Simulation summary

rock-salt TlI, (001) biaxial strain, ε = +0.5% by DFT-PBE -> strain energy per atom 0.242 meV/atom, average in-plane normal stress (+ tensile, − compressive) 0.169 GPa
ordered Ge$_{0.3}$Si$_{0.7}$ (space group R3m), +2% (0001) biaxial strain, out-of-plane dimension fixed by Tersoff (force field) -> strain energy per atom 11.37 meV/atom, average in-plane normal stress (+ tensile, − compressive) 4.191 GPa
Pb2SnTiO6 (space group P21/c), +1.5% biaxial strain in the (001) plane by DFT-PBEsol -> strain energy per atom 5.307 meV/atom, average in-plane normal stress (+ tensile, − compressive) 4.360 GPa
NaBiS$_2$ (space group R$\bar{3}$m), +2% strain applied along the [11$\bar{2}$0] axis by PET-MAD-S 1.6 (machine-learned potential) -> strain energy per atom 2.129 meV/atom, axial stress under uniaxial loading (tensile positive) 1.414 GPa
ordered In$_{0.5}$Ga$_{0.5}$Sb (space group P3m1), -2% strain applied along the [11$\bar{2}$0] axis by DFT-PBEsol -> strain energy per atom 2.570 meV/atom, axial stress under uniaxial loading (tensile positive) -1.321 GPa
TiW (space group Cmmm), (010) biaxial strain, ε = +1.6% by MACE-MPA-0 (machine-learned potential) -> strain energy per atom 6.115 meV/atom, average in-plane normal stress (+ tensile, − compressive) 3.732 GPa
Pt$_4$CuAl$_{10}$ (space group I4/mmm), +2.4% strain applied along the [110] axis by SevenNet-l3i5 (machine-learned potential) -> strain energy per atom 0.800 meV/atom, axial stress under uniaxial loading (tensile positive) 0.598 GPa
CuInTe$_2$ (space group R3m), (0001) biaxial strain, ε = -0.8% by PET-OMAD-S (machine-learned potential) -> strain energy per atom 1.193 meV/atom, average in-plane normal stress (+ tensile, − compressive) -0.796 GPa
ordered W$_{0.75}$Mo$_{0.25}$S$_2$ (space group P$\bar{6}$m2), (0001) biaxial strain, ε = +1.2% by PET-OMat-S+D3(BJ) (machine-learned potential) -> strain energy per atom 4.191 meV/atom, average in-plane normal stress (+ tensile, − compressive) 3.127 GPa
SnGeBi$_2$Te$_5$ (space group R3m), (0001) biaxial strain, ε = -0.5% by DFT (LDA) -> strain energy per atom 0.385 meV/atom, average in-plane normal stress (+ tensile, − compressive) -0.395 GPa
PbZrO3 (space group Amm2), -1% uniaxial strain along [010] by PET-OMat-S (machine-learned potential) -> strain energy per atom 0.767 meV/atom, axial stress under uniaxial loading (tensile positive) -1.641 GPa
MgSnN$_2$ (space group P3m1), (11$\bar{2}$0) biaxial strain, ε = +1.6% by DFT-PBE -> strain energy per atom 4.653 meV/atom, average in-plane normal stress (+ tensile, − compressive) 3.339 GPa
ErHfC$_4$ (space group Pmmm), (010) biaxial strain, ε = +1% by PET-OMat-S (machine-learned potential) -> strain energy per atom 2.877 meV/atom, average in-plane normal stress (+ tensile, − compressive) 4.363 GPa
HfSSe (space group P3m1), (0001) biaxial strain, ε = +1.5% by PET-OMAD-S+D3(BJ) (machine-learned potential) -> strain energy per atom 4.047 meV/atom, average in-plane normal stress (+ tensile, − compressive) 2.020 GPa
Ti$_5$S$_8$ (space group C2/m), (001) biaxial strain, ε = +2.4% by SevenNet-0 (machine-learned potential) -> strain energy per atom 6.748 meV/atom, average in-plane normal stress (+ tensile, − compressive) 2.374 GPa
Hf4Se3S5, sheet, -1.2% biaxial strain in its plane by DFT-PBEsol -> strain energy per atom 4.029 meV/atom, mean normal membrane stress (tension positive) -1.200 N/m
Cu$_4$OS (space group P$\bar{4}$3m), -1% strain applied along the [111] axis by DFT-PBE -> strain energy per atom 0.031 meV/atom
ordered GaTe$_{0.5}$Se$_{0.5}$ (space group P$\bar{3}$m1), (0001) biaxial strain, ε = -2% by MACE-MPA-0+D3(BJ) (machine-learned potential) -> strain energy per atom 5.758 meV/atom, average in-plane normal stress (+ tensile, − compressive) -1.742 GPa
CaCl2 (space group Fm-3m), +1.12% shear strain between [110] and [001] by SevenNet-0 (machine-learned potential) -> strain energy per atom 0.027 meV/atom, τ 0.029 GPa
ordered Zr$_{0.75}$Ti$_{0.25}$N (space group R$\bar{3}$m), (0001) biaxial strain, ε = -3% by PET-OMat-S (machine-learned potential) -> strain energy per atom 28.15 meV/atom, average in-plane normal stress (+ tensile, − compressive) -13.53 GPa
Ta$_5$NbN$_6$ (space group Cm), +2% strain applied along the [100] axis by DFT-r2SCAN -> strain energy per atom 6.272 meV/atom, axial stress under uniaxial loading (tensile positive) 8.780 GPa
hexagonal ZnSe, +3% (0001) biaxial strain, out-of-plane dimension fixed by Stillinger-Weber (force field) -> strain energy per atom 19.22 meV/atom, average in-plane normal stress (+ tensile, − compressive) 4.490 GPa
MgZn3S4 (space group Pm), -1.2% uniaxial strain along [010] by PET-OMat-S (machine-learned potential) -> strain energy per atom 0.779 meV/atom, axial stress under uniaxial loading (tensile positive) -0.998 GPa
ordered Cd$_{0.5}$Zn$_{0.5}$S (space group P$\bar{4}$m2), uniaxial ε_[110] = +2%, ε$_⊥$ = 0 by Stillinger-Weber (force field) -> strain energy per atom 3.072 meV/atom, axial stress under uniaxial loading (tensile positive) 2.183 GPa
fluorite CaF$_2$, +1% strain applied along the [001] axis by PBE+D3(BJ) -> strain energy per atom 0.546 meV/atom, axial stress under uniaxial loading (tensile positive) 1.400 GPa
GeSi$_2$O$_6$ (space group C222), -1.5% strain applied along the [001] axis by DFT-PBEsol -> strain energy per atom 0.721 meV/atom, axial stress under uniaxial loading (tensile positive) -1.002 GPa
PdSn (space group Pnma), +2% (100) biaxial strain, out-of-plane dimension fixed by PET-OMat-S (machine-learned potential) -> strain energy per atom 8.260 meV/atom, average in-plane normal stress (+ tensile, − compressive) 3.153 GPa
Ge2BiSb3Te8 (space group Pm), -2.4% biaxial strain in the (001) plane by rev-vdW-DF2 -> strain energy per atom 8.591 meV/atom, average in-plane normal stress (+ tensile, − compressive) -1.733 GPa
fluorite ThO$_2$, (001) biaxial strain, ε = -1% by SevenNet-l3i5 (machine-learned potential) -> strain energy per atom 3.700 meV/atom, average in-plane normal stress (+ tensile, − compressive) -4.051 GPa
Li$_5$SbO$_5$ (space group C2/m), +3% strain applied along the [001] axis by DFT-PBE -> strain energy per atom 4.599 meV/atom, axial stress under uniaxial loading (tensile positive) 4.585 GPa
In$_4$GaPAs$_4$ (space group R3m), uniaxial ε_[0001] = +2.4%, ε$_⊥$ = 0 by DFT-PBEsol -> strain energy per atom 5.174 meV/atom, axial stress under uniaxial loading (tensile positive) 2.600 GPa
ordered AgCl$_{0.25}$I$_{0.75}$ (space group P3m1), applied [1$\bar{1}$00]–[0001] shear of +3% by PET-MAD-S 1.6+D3(BJ) (machine-learned potential) -> strain energy per atom -0.219 meV/atom, τ -0.015 GPa